With r2SCAN-D4/SMD//B3LYP-D4, we obtain for the aqueous reaction Si(OH)3(OB(OH)2) + H2O2 → B(OH)3 + Si(OH)3(OOH) (undissociated molecules at 1 mol/L in pure water, no explicit solvent) (remark: checked against only a few measurements) a ΔG_rxn at 25 °C of 10.6 kJ mol⁻¹. With DLPNO-CCSD(T)/CBS//B3LYP-D4 plus ωB97M-V/SMD solvation, we obtain for the conversion of HBr and Cd(OH)(TeH)(H2O)2 to CdBr(OH)(H2O)2 and TeH2 in an aqueous medium (un-ionized molecules at 1 M in pure water, without explicit solvation) (remark: checked against only a few measurements) a ΔG_rxn at 25 °C of -32.7 kJ mol⁻¹.